Computed values

1. Si(111) with H beyond one per top Si atom, the excess being 5.2 per nm², recoil ejection of H from the surface, kick along the outward normal to the H atom, which has 1 H-Si bond to the surface and is outermost, 1.15 nm² cell at 0 K, one trajectory after a recoil of 4.29 eV: r2SCAN molecular dynamics surface-normal KE of H (t = 1.92 fs) 3.72 eV, surface-normal KE of H (t = 4.08 fs) 2.43 eV, surface-normal KE of H (t = 6.82 fs) 1.11 eV, surface-normal KE of H (t = 11.21 fs) 0.38 eV, surface-normal KE of H (t = 20.06 fs) 0.05 eV
2. (001)-oriented hydroxylated monoclinic ZrO₂ with 7.5 bridging OH per nm², recoil ejection of H from the surface, kick along the outward normal to the H atom, which has 1 H-O bond to the surface and is outermost, 1.07 nm² cell at 0 K, one trajectory after a recoil of 6.695 eV: r2SCAN molecular dynamics surface-normal KE of H (t = 1.56 fs) 5.07 eV, surface-normal KE of H (t = 3.48 fs) 2.47 eV, surface-normal KE of H (t = 6.55 fs) 0.79 eV, surface-normal KE of H (t = 11.37 fs) 0.50 eV, surface-normal KE of H (t = 16.3 fs) 0.47 eV